Calculations on MgZn2O3 [Imm2] with MACE-MPA-0 (machine-learned potential) yield an energy measured from that of the Cm ordering with an unlike-pair fraction of 39% of -2.795 meV per atom.

Calculations on AlGa₂P₃ [Imm2, no. 44] with SCAN (remark: doubtful: it includes the strain energy of another functional's geometry) yield an energy measured from that of the Cm ordering with an unlike-pair fraction of 39% of 0.657 meV per atom.

With DFT (PBEsol), we obtain for CdHgTe₂ [Cm, no. 8] (ordering with Cm symmetry, 56% of pairs unlike) an energy measured from that of the Cm ordering with an unlike-pair fraction of 39% of 0.850 meV per atom.

With MACE-MPA-0 (machine-learned potential), we obtain for Al₂As₃Ga [Cm, no. 8] (ordering with Cm symmetry, 44% of pairs unlike) an energy measured from that of the Cm ordering with an unlike-pair fraction of 39% of 0.215 meV per atom.

Calculations on In2SeS [Cm] (Cm order with 67% unlike pairs) with DFT (LDA) (remark: doubtful: it includes the strain energy of another functional's geometry) yield an energy measured from that of the Cm ordering with an unlike-pair fraction of 39% of -1.313 meV per atom.

Calculations on Cd3SeTe2 [Cm] with PBE+D3 yield an energy measured from that of the Cm ordering with an unlike-pair fraction of 39% of -1.251 meV per atom.